Q: What does DD-RSH-CAM give for S vacancy in SrAu2S2 in I41/amd (remark: further charges may be stable)?
A: The trap level Et − Ev (2+/0) is 0.51 eV, the trap depth Ec − Et (2+/0) is 2.44 eV, the trap level Et − Ev (0/2-) is 2.61 eV and the trap depth Ec − Et (0/2-) is 0.35 eV.